{"formula": "ordered Ge0.5Si0.5O2", "sg": "P63", "case": "-3% biaxial strain in the (0001) plane", "xc": "GGA-PBE", "unit cell dimension a [angstrom]": 4.982, "c [angstrom]": 9.029, "mass density [g/cc]": 2.818, "mean distance to the closest neighbouring atom [angstrom]": 1.644, "shortest bond length from O to its first coordination sphere [angstrom]": 1.614, "longest O bond length in the first coordination shell [angstrom]": 1.748}